First-principles data

- ScAl2CNO (space group R-3m), +3% uniaxial strain along [11-20]: GGA-PBEsol wavenumber of the lowest-lying optical phonon at the Brillouin zone centre (negative if imaginary) 111.3 cm-1
- PtS2 (space group P63mc), +0.8% biaxial strain in the (0001) plane: r2SCANh calculated minimum direct band gap 1.756 eV
- NbMn4Pb (space group F-43m): HSE12s calculated energy band gap 0.00 eV
- TaVAu10 (space group Imm2): HSE06 hybrid DFT (remark: not the ground state; doubtful) enthalpy of mixing ΔH_mix from the P-62m end members TaAu5 and VAu5 12.33 meV per atom
- ordered Cs0.5Rb0.5ZnP (space group P-3m1): r2SCAN meta-GGA density 4.175 g/cm^3, average nearest-neighbour interatomic distance 2.801 Å, lattice parameter a 4.090 Å, c 11.29 Å, average nearest-neighbor distance at the 12-coordinate Rb site 3.601 Å
- Al4GeO8 (space group C2/m): optB88-vdW calculated energy band gap 4.14 eV
- VF5 (space group Cc), at 0.5 GPa: DD-r2SCANH calculated energy band gap 8.27 eV
- PbGeSi4 (space group P3m1): DFT-LDA density of states within about 0.2 eV of the Fermi energy 0.123 states/eV per atom
- MgHfPtZn (space group F-43m): DFT-LDA wavenumber of the lowest-lying optical phonon at the Brillouin zone centre (negative if imaginary) 100.8 cm-1
- InGaGe2O7 (space group Imma): HSE06 hybrid DFT (remark: doubtful: the cell and its end members may not have kept one structure) enthalpy of mixing ΔH_mix from the Fd-3m end members In2Ge2O7 and Ga2Ge2O7 -5.217 meV per atom
- Mg4P6Sb12S (space group I-43m): GGA-PBEsol formation energy from the elements 0.20 eV atom⁻¹
- Ti2NbRh3 (space group P4/mmm): DFT-LDA density of states within about 0.2 eV of the Fermi energy 1.024 states/eV per atom
- Mo3Cu (space group Pm-3n): EAM (force field) wavenumber of the lowest-lying optical phonon at the Brillouin zone centre (negative if imaginary) 141.7 cm-1
- matlockite-type PbFI: RS-DDH calculated energy band gap 3.55 eV
- Li2SiSeS2 (space group Cc): GGA-PBEsol (remark: doubtful) directionally averaged hole effective mass (harmonic mean) 0.671 m_0
- CaZrTi2O7 (space group C2): HSE06+BSE electron–hole binding energy of the lowest direct excitonic state 1.109 eV, lowest bright exciton energy 4.478 eV, 589 nm refractive index with excitonic contributions included 2.162
- InMnP (space group P4/nmm): r2SCAN meta-GGA wavenumber of the lowest-lying optical phonon at the Brillouin zone centre (negative if imaginary) 43.17 cm-1
- ilmenite-type MgTiO3, -1.2% uniaxial strain along [1-100]: r2SCAN meta-GGA wavenumber of the lowest-lying optical phonon at the Brillouin zone centre (negative if imaginary) 226.9 cm-1, mean clamped-ion dielectric constant 4.379, long-wavelength index of refraction (isotropic average) 2.093; vs measured: unstrained MgTiO3 (geikielite (hexagonal), R-3): refractive index = 2.19 (mean index)
- Sr3Bi2 (space group P-3m1): GGA-PBEsol formation energy from the elements -0.91 eV atom⁻¹
- hexagonal close-packed Pb, started as hcp: GGA-PBEsol (remark: doubtful) energy relative to fcc 5.85 meV per atom
- Cd2Sn2AsSb3 (space group C2), -1.5% uniaxial strain along [100]: SevenNet-l3i5 (machine-learned potential) volume 34.4 Å3/atom
- Cs2AgCl7 (space group I4/mmm), +1.6% uniaxial strain along [001]: BEEF-vdW volume 34.7 Å3/atom
- Sc3ZnGa2 (space group P4/mmm): MS2 (remark: doubtful: it includes the strain energy of another functional's geometry) formation energy from the elements -0.57 eV atom⁻¹
- ordered Ga0.2Al0.8P (space group I-4m2), on the lattice of GaAl4As5: SCAN0 calculated minimum direct band gap 3.310 eV